| formula | symmetry | theory | modulus of rigidity [GPa] | Young's modulus [GPa] |
|---|---|---|---|---|
| Sm3Pd3Bi4 | I-43d | r2SCAN | 14 | 41 |
| ordered InTe0.5S0.5 | R3m, No. 160 | r2SCAN+rVV10 | 14 | 36 |
| C14 TmOs2 | - | PBE | 53.9 | 149 |
| Zr2Ta3Os3Ir2 | Immm | PBE | 84.3 | 225 |
| Rh3 Sn1 | I4/mmm, No. 139 | r2SCAN | 86 | 228 |
| Ba3 Nb2 O9 Sr1 | P321, No. 150 | r2SCAN | 30 | 81 |
| S1 Si1 Ti1 | P4/nmm, No. 129 | r2SCAN | 99 | 239 |
| α-cristobalite GaPO4 | - | r2SCAN | 25 | 52 |